Calculated properties

Within r²SCAN+rVV10, Pnma SrCaSi(001) on R-3c Al2O3(0001) is found to have a work of separation of 2.10 J/m², a shortest distance across of 2.34 Å and an interface dipole of 1.20 eV. cubic ZrN(100)/cubic ZrRu(100) was studied in r²SCAN+rVV10, where its work of separation equals 5.08 J/m², its shortest distance across equals 2.10 Å and its contact potential equals -1.92 eV.